First-principles data

## AuAg2Sn4 in C2/m
MS-PBEl results
electronic density of states near the Fermi level (within about 0.2 eV): 0.370 states/eV per atom

## Hf3S4Te2 in C2/m
rVV10 results
electronic density of states near the Fermi level (within about 0.2 eV): 0.155 states/eV per atom
polycrystalline shear modulus in the Voigt-Reuss-Hill approximation: 19.31 GPa
Hill Young's modulus EH: 47.34 GPa
polycrystalline Poisson's ratio ν (Hill average): 0.226